Simulation summary

Formula; Space group; System; Theory; Remark; A_iso(¹⁷⁷Hf) [MHz]; ¹⁷⁷Hf dipolar HFC A_dip (A∥ = A_iso + 2A_dip) [MHz]
monoclinic hafnia; -; W_Hf–Al_Hf center, charge -2, spin 3/2, about C1 symmetry, nucleus: Hf with 7 O at 2.02 to 2.27 Å, 3.36 Å from the atom with the most spin; r2SCAN on HSE06 geometries; "hardly checked against measurements for such a metal; the isotropic part lacks core polarization"; 7.09; -0.24
HZO (HfZrO4); Pc; Sc_Hf, polar orthorhombic phase, Hf and Zr in alternate (001) planes, charge 0, spin 1/2, about C1 symmetry, nucleus: Hf with 7 O at 2.03 to 2.25 Å, 2.25 Å from the atom with the most spin; DD-PBE0 on HSE06 geometries; "a lower, rearranged state exists; the isotropic part lacks core polarization"; -14.7; -0.66
hafnon (hafnium orthosilicate); -; Sc_Hf, charge 0, spin 1/2, about C1 symmetry, nucleus: Hf with 8 O at 2.07 to 2.30 Å, 2.16 Å from the atom with the most spin; DD-PBE0 on HSE06 geometries; "a lower, rearranged state exists; the isotropic part lacks core polarization"; -17.7; -0.66